rhombohedral Bi [R-3m], (11-20) surface, 6.9 Å film by LDA (remark: doubtful: it includes the strain energy of another functional's geometry) => surface energy 0.52 J/m2; vs experiment: Bi (phase not stated): mean surface energy = 0.55 J/m² (523 K)
BaS (barium sulfide) [P6$_3$/mmc, hexagonal], (11$\bar{2}$0) surface, 10.9 Å thick film by PBE (remark: doubtful: it includes the strain energy of another functional's geometry) => surface energy 0.60 J/m2
In$_3$Ga$_2$As$_3$Sb$_2$ [R3m, rhombohedral], (11$\bar{2}$0) surface, 6.6 Å thick film by PET-OMat-S+D3(BJ) (machine-learned potential) => surface energy 0.62 J/m2
PbCdTe$_2$ [R$\bar{3}$m, rhombohedral], (11$\bar{2}$0) surface, 4.4 Å thick film by LDA (remark: doubtful: it includes the strain energy of another functional's geometry) => surface energy 0.28 J/m2